Calculated properties

Formula	Space group	System	Functional	Remark	Result
clean Si0.5Ge0.5(100) p(2x2) slab with tilted dimers	-	one impact of a neutral 50 eV Ar atom, incident along the normal, aimed at a point 0.1 Å from the middle of the widest gap between the top atoms, on a line that passes 0.51 Å from Ge 2.9 Å below the top and 1.52 Å from Ge 4.3 Å below the top, slab at 0 K, depths below the host's highest atom, negative above it	r2SCAN molecular dynamics	one trajectory, not a mean	Ek(projectile) at t = 0.8 fs 50.03 eV; Ek(projectile) at t = 5 fs 49.99 eV; Ek(projectile) at t = 9.2 fs 49.70 eV; Ek(projectile) at t = 13.4 fs 48.62 eV; Ek(projectile) at t = 17.7 fs 45.38 eV; Ek(projectile) at t = 22.2 fs 38.01 eV
alpha-quartz SiO2	P3221	As on Si's site next to Ga on Si's site, charge -1, spin 1/2, about C1 symmetry	PBEsol on HSE06 geometries	this charge is never the stable one	summed spin population Σρ(As) 0.36 electrons; summed spin population Σρ(Ga) 0.01 electrons; summed spin population Σρ(O) 0.62 electrons; summed spin population Σρ(Si) 0.01 electrons
gaseous TaCl4(acac)	-	name: (acetylacetonato)tetrachlorotantalum	G0W0@ωB97X-D3(BJ)//ωB97X-D3(BJ)	not checked against measurements	ionisation energy of occupied level 7, counted from the highest, degenerate levels grouped 12.0 eV; ionisation energy of occupied level 8, counted from the highest, degenerate levels grouped 12.4 eV; ionisation energy of occupied level 9, counted from the highest, degenerate levels grouped 12.6 eV; ionisation energy of occupied level 10, counted from the highest, degenerate levels grouped 12.9 eV; ionisation energy of occupied level 11, counted from the highest, degenerate levels grouped 13.2 eV; ionisation energy of occupied level 12, counted from the highest, degenerate levels grouped 13.3 eV
Pd2Si	P-62m	vacancy-assisted Na migration, on Pd's site, paired with a vacancy of Pd	r2SCAN meta-GGA	this method missed its lab check	Q at fixed vacancy concentration 1.06 eV
Pd-doped ferromagnetic Ni(111) (one Ni site substituted, 2.0 Å below the surface)	-	-	RPBE on rescaled rev-vdW-DF2 geometries	the same calculation in rev-vdW-DF2 missed its lab check on pure metals	Pd-on-Ni substitutional formation energy E_form with chemical potentials from the elemental solids (Ni ferromagnetic) 0.28 eV; segregation energy E_seg with respect to the same type of site at a depth of 4.0 Å (negative if this site is favoured) 0.06 eV
gaseous Hnacnac	-	name: N,N'-dimethyl-2,4-pentanediimine (enamine)	binary-encounter-Bethe (BEB) theory on G0W0 levels//ωB97X-D3(BJ)	not checked against measurements	⟨σ_ion v⟩ for Maxwellian electrons at kT_e = 2 eV 1.1e-15 m³/s; ⟨σ_ion v⟩ for Maxwellian electrons at kT_e = 3 eV 6.7e-15 m³/s; ⟨σ_ion v⟩ for Maxwellian electrons at kT_e = 5 eV 3.7e-14 m³/s; ⟨σ_ion v⟩ for Maxwellian electrons at kT_e = 10 eV 1.8e-13 m³/s
AlSc	Pm-3m	freestanding 1.43 nm thick membrane with (110) surface orientation, made, 6 atomic layers, 300 K, current along [001]	r2SCAN meta-GGA	not checked against measurements	ballistic-limit G/W (chemical potential shift Δμ = -0.2 eV) 6.24 G₀/nm; ballistic-limit G/W (chemical potential shift Δμ = -0.1 eV) 6.38 G₀/nm; ballistic-limit G/W (chemical potential shift Δμ = +0.1 eV) 7.59 G₀/nm; ballistic-limit G/W (chemical potential shift Δμ = +0.2 eV) 8.03 G₀/nm
organosilicate glass (SiCOH) with 25% of its bridges as Si-CH2-Si (Si32C16O48H32 model)	-	reaction Si-O + H2S → Si-SH + H-O of one molecule with one Si-O bond, at one 1.64 Å bond picked for a low transition state, with the attacked Si bonded to 3 O and 1 C, and the leaving O to 2 Si at an angle of 135° to the bond	rev-vdW-DF2 on r2SCAN+rVV10 geometries	not checked against measurements; the glass is a bond-switching model	relative energy ΔE of the reactant complex (free gas + empty glass = 0) -0.09 eV
a Si dangling bond (backed by three O) near the interface of SiO2 on Si0.75Ge0.25(110) strained to Si	-	4.3 Å into the amorphous SiO2 from interface 2, total charge 0, reaction: Si-H + H′2 → Si-H′ + HH′	r2SCAN + harmonic transition-state theory	one path at one site in one model; only H's modes are counted; no tunnelling; the same calculation in HSE06 missed its lab check	factor by which the forward reaction is faster with hydrogen than with deuterium at 125 °C 1.7; factor by which the forward reaction is faster with hydrogen than with deuterium at 400 °C 1.9; hydrogen-to-deuterium isotope effect on the backward reaction rate at 125 °C 1.8; hydrogen-to-deuterium isotope effect on the backward reaction rate at 400 °C 1.9
PSG with a 1:8 P:Si atomic ratio (modeled as Si32P4O74)	-	reaction P-O + H2S → P-SH + H-O of one molecule with one P-O bond, at one 1.55 Å bond picked as typical, with the attacked P bonded to 4 O, and the leaving O to 1 P and 1 Si at an angle of 152° to the bond, with the molecule beside it, before it reacts	r2SCAN+rVV10	the glass is a bond-switching model	Bader atomic charge Q of the attacked phosphorus centre 3.79 e; partial charge (Bader) on the leaving O -1.61 e; Bader charge of the sulfur from the molecule -0.04 e; net Bader charge on the transferring H 0.10 e
bare TiN(100)	-	ordered monolayer of the thiol C6HF5S (R-SH → RS* + ½ H2, R = pentafluorophenyl), 3.2 molecules per nm², 2 per cell	rev-vdW-DF2	this kind of calculation missed its lab check	monolayer height, measured from the uncoated surface's highest atom to the molecules' highest atom with H omitted 6.3 Å
atomic boron incorporated interstitially just below the (100)-oriented Cu surface	-	1.7 B atoms/nm², most stable site 2.15 to 4.3 Å deep	BEEF-vdW on rescaled rev-vdW-DF2 geometries	the same calculation in rev-vdW-DF2 missed its lab check on pure metals	energy change on absorbing one boron atom from BH3 gas, leaving 3/2 H2 in the gas phase (negative if energy is released) 0.66 eV; energy relative to the adsorbed state B* 0.42 eV
reaction Cu(hfac)(cod)* → Cu(hfac)* + cod* on Al-terminated θ-CuAl2(001) precovered with 3.8 CH3 per nm²	-	1.83 nm² cell, cod: 1,5-cyclooctadiene, hfac: hexafluoroacetylacetonate	RPBE//rev-vdW-DF2	the saddle has no imaginary mode on a rigid slab; the surface itself rearranges; the search may have missed a lower arrangement of the layer; the clean surface's value is doubtful; further bonds break past the saddle	TS energy shift, covered minus clean surface, gas-referenced 0.76 eV
GaAlSb2	P-4m2	Cu on Ga's site, an ordered alloy	HSE06 hybrid DFT	-	distance between Cu and its nearest neighbor Sb in the -1 charge state 2.54 Å; displacement of Cu from the lattice site in charge state -1 0.01 Å; distance between Cu and its nearest neighbor Sb in the -2 charge state 2.54 Å; displacement of Cu from the lattice site in charge state -2 0.01 Å
adsorbate-free Rh(111)	-	band of the in-plane vibration of H bonded to three Rh (the lower in wavenumber of 2 such; one mode per cell) at the reacting site before the step Br* + H* → HBr (earlier: HBr dissociates at a bond to H), 1.0 nm² cell	r2SCAN+rVV10	not checked against measurements	out-of-plane IR intensity per cell 0.0 km/mol
the aqueous cleavage of the Si-O bond of Si(C(CH3)3)(OH)2-OSiH3 (a cluster model of a low-k film or a silane's monolayer) by HF	-	3 further explicit waters, etchant at 1 mol/L, associative path	ωB97M-V/C-PCM//B3LYP-D4	this method missed its lab check	Gibbs free energy barrier at 25 °C (largest rise from the reactants or any preceding minimum) 85.7 kJ mol⁻¹; log10 of the Eyring rate constant per bond (s⁻¹) at 25 °C and 1 M etchant -2.2
O-site N with added H close to the a-HfO2/a-In2O3 interface	-	5.5 Å into the amorphous In2O3 from interface 1	TASK	one site in one model; a metastable level in HSE06; the glass itself may hold the carrier; the passivant doesn't stay bonded at the defect; its depth differs with its charge; the same calculation in HSE06 missed its lab check	(+1/0) charge transition level above the VBM of amorphous In2O3 0.58 eV
bare Ga2O3(010) in its β phase	-	ordered monolayer of the carboxylic acid C19H38O2 (R-COOH → RCOO* + H*, R = octadecyl, H* on a surface anion), 4.37 molecules per nm², 3 per cell	BEEF-vdW on rev-vdW-DF2 geometries	this kind of calculation missed its lab check; such changes were mostly too negative	coating-induced work function change Δφ from the vacuum level shift under flat-band conditions -1.01 eV
Ir(EtCp)(chd) adsorbed on Ir(211) precovered with 7.7 CO per nm²	-	1.82 nm² cell, chd: 1,3-cyclohexadiene	r2SCAN+rVV10//rev-vdW-DF2	the same calculation in rev-vdW-DF2 missed its lab check on clean surfaces; an adsorbate's ring lies on the surface, and has nearly left its metal	adsorption energy (negative values indicate binding) -3.16 eV; adsorption energy penalty vs. the clean surface (positive = weaker binding) 2.53 eV
H-terminated Ge(001)-(2×1) except at the reaction site	-	reaction Ge2H6(g) → GeH3* + GeH3* (dissociative adsorption; GeH3 goes to the Ge atom and GeH3 to the Sn atom) at neighbouring atoms of two dimers in one row (bare Ge and bare Sn), 2.56 nm² cell	r2SCAN+rVV10	this method missed its lab check on barriers; a lower path may exist	activation energy from the adsorbed state 0.77 eV; ΔE‡ measured from the infinitely separated reactants 0.21 eV; barrier for the reverse reaction 2.25 eV; max(Ej − Ei) over all states i and later states j of the reaction path 0.77 eV
clean NiSi(010) (Pnma setting, b the shortest axis)	-	Br atom (in Br3Ti; bonded to Ti, and to Ni of the surface; one of 2 alike) of reacted TiBr4 (split into Br3Ti (on Ni and Si) and Br (on Si)), coverage 0.89 per nm²	r2SCAN on r2SCAN+rVV10 geometries	the thin slab distorts; the surface is metastable, as it has a lower form; other products may be lower	ground-state q_Bader(Br) -0.54 e; Bader atomic charge q(Br) in the core-hole final state, hole charge counted 0.00 e; gain in QTAIM electron population of the adsorbate due to the core hole (exaggerates the charge transfer) 0.67; range of initial-state Br 3d5/2 core-level shifts among like atoms (max − min) 0.27 eV
bare Pd(111)	-	ordered monolayer of the amine C6H7N (R-NH2 → RNH2*, R = phenyl), 4.36 molecules per nm², 2 per cell	r2SCAN+rVV10 on rev-vdW-DF2 geometries	not checked against measurements; r2SCAN+rVV10's magnetism here may be an artefact	bare-substrate work function 5.34 eV
wurtzite AlN	P63mc	Re at the Al position, charge -1, spin 5/2, about C3v symmetry, nucleus: Al with 4 N at 1.88 to 1.90 Å, 5.3 Å from the atom with the most spin, mean of 6 alike	DD-PBE0 on HSE06 geometries	-	e²qQ/h of ²⁷Al 2.06 MHz; site spin magnetisation (Voronoi-cell integration) 0.003 electrons
SiH2Cl2 on clean Re(0001)	-	coverage 0.95 per nm², intact	rev-vdW-DF2	the same calculation in r2SCAN+rVV10 missed its lab check; partly dissociated, with a bond stretched by over 18%; at best metastable, as a reacted form is lower in r2SCAN+rVV10	E_ads (negative for stable adsorption) -2.60 eV
O vacancy with 2 N in place of 2 O beside it near the interface of Al2O3 on Al0.25Ga0.75N(0001)	-	0.8 Å into the amorphous Al2O3 from interface 1, the Ga face, (0001), of Al0.25Ga0.75N against Al2O3	HSE06 hybrid DFT	one site in one model; a nearby site is lower; a lower state of another sort isn't counted; a lower structure may be missing; not checked against measurements	passivation reaction energy (negative = exothermic) with N2 and O2 molecules as reservoirs, EF at mid-gap of Al0.25Ga0.75N 7.39 eV
pristine C54 TiSi2(001)	-	N atom (bonded to 2 C and Ti, and to Ti of the surface; one of 2 alike) of intact adsorbed Ti(NMe2)4, coverage 0.64 per nm²	RPBE ΔSCF on r2SCAN+rVV10 geometries	its lab check passed, but had no case like this; the thin slab distorts; the surface is metastable, as it has a lower form; partly dissociated, with a bond stretched by over 18%	N 1s core-level binding energy (CLBE, Fermi-level reference, aligned to one measured peak) 398.07 eV
Al(C2H5)2I adsorbed on the Al-terminated Al3Ti(110) surface	-	-	r2SCAN+rVV10//rev-vdW-DF2	the same calculation in rev-vdW-DF2 missed its lab check on binding energies; some starts fell apart, so it may be short-lived	Gibbs adsorption energy within the harmonic approximation at 200 °C and 10 Pa -0.07 eV; Gibbs adsorption energy within the harmonic approximation at 300 °C and 10 Pa 0.21 eV
a 5-atom Bi cluster on bare ZrN(100)	-	lowest form found, unreacted with the surface	DFT (PBEsol)	the same calculation in r2SCAN+rVV10 missed its lab check; the program warned about an electronic state	energy per atom to break the cluster up completely into isolated adatoms on the surface 0.00 eV; energy required to detach a single atom from the cluster onto the bare surface as an isolated adatom 0.03 eV; cohesive energy per atom of the adsorbed cluster, including its bonding to the surface, vs. free atoms (positive = bound) 3.09 eV; energy cost of dividing into two surface-bound clusters with 3 and 2 atoms 0.67 eV
Ga atom dissolved interstitially in amorphous Zn2SiO4	-	Fermi level at mid-gap	r2SCAN+rVV10 on r2SCAN geometries	not checked against measurements; a learned potential made the glass	preferred charge state 3 e
the gas-phase addition RuOF4 + H2S → Ru(OH)(SH)F4	-	-	PBE0-D3(BJ)//ωB97X-D3(BJ)	not checked against measurements; spin-contaminated; a far lower saddle may exist	enthalpic barrier at 298 K from infinitely separated reactants along the singlet reaction path 103.6 kJ mol⁻¹
amorphous oxide of In and Ga in the atomic ratio 1:2	-	O atom (neighbours Ga at 1.86 Å (which has 4 O), Ga at 1.89 Å (5 O), In at 2.10 Å (5 O); 2.72 Å from the defect) at an O vacancy (charge 0; the missing O was bonded to 2 Ga; nearest metals Ga at 1.6 Å, Ga at 1.7 Å, Ga at 2.6 Å, In at 3.3 Å and In at 3.5 Å), 1 eV broadening, energy scale calibrated to ZnO's measured peak	r2SCAN with half a core hole	not checked against measurements; a learned potential made the glass	O K-edge XAS peak cross-section (1st of 2 peaks) 1.11 Mb; O K-edge absorption cross section at the 2nd of 2 peaks 0.49 Mb
(110)-oriented silicon with hydrogen surface termination outside the reaction site	-	band of the rock of SiH3 bonded to Si (mixed with the rock of SiH2 bonded to two Si; 2 modes per cell) at the reacting site before the step Si2H5* → SiH* + SiH4(g) (at two bonded surface atoms (Si-Si2H5 and Si-H)), 1.3 nm² cell	r2SCAN+rVV10	not checked against measurements	out-of-plane IR intensity per cell 15 km/mol